First-principles data

With r2SCAN+U, we obtain for Li2CuVO4 [Imma] a (V_filled − V_empty)/V_empty for Li insertion of 2.2 %, an average voltage for full Li extraction of 3.75 V, an average lithium binding energy of 3.75 eV and an energy of the fully Li-extracted structure relative to competing phases of 255 meV atom⁻¹.
With r2SCAN+U, we obtain for Li7Mn9Rh7O32 [P1] a (V_filled − V_empty)/V_empty for Li insertion of 0.0 %, an average voltage for full Li extraction of 4.59 V, an average lithium binding energy of 4.59 eV, an energy of the fully Li-extracted structure relative to competing phases of 164 meV atom⁻¹ and a largest linear strain after removal of all lithium of 0.2 %.